CaAs2O6 [P-31m, no. 162], temperature: 300 by Boltzmann equation in r2SCAN+rVV10 → average κ_lat (r2SCAN+vdW, 300 K) 18.4 W m⁻¹ K⁻¹, lattice thermal conductivity along the least conductive direction at room temperature (BTE, r2SCAN) 8.85 W m⁻¹ K⁻¹, κL anisotropy (max/min) at room temperature from the r²SCAN phonon BTE 2.62, mean relative phonon linewidth at room temperature (BTE, r2SCAN) 0.84 %, wave-like tunneling fraction of the lattice thermal conductivity at room temperature from the Boltzmann transport equation with r2SCAN 1.73 %
Al19Ga5Fe7 [Pm, no. 6], (010) slab, no spin by r2SCAN meta-GGA (remark: perhaps lowered by a distortion) → surface energy σ 1.52 J/m²